formula	space group	case	functional	result
Cd4SSeTe2	No. 156	P3m1 order with 20% unlike pairs	SevenNet-l3i5 (machine-learned potential)	volume 32.1 Å^3/atom
KSbS2	No. 166	on the lattice of KYS2	PET-MAD-S 1.6+D3(BJ) (machine-learned potential)	c44 32.20 GPa
Pb5C4Ge	R3m	at 5 GPa	DFT (PBEsol)	volume 19.5 Å^3/atom
TiPbCSn	Pmm2	-	MACE-MPA-0 (machine-learned potential)	lowest zone-center optical phonon frequency (negative if imaginary) 37.82 cm⁻¹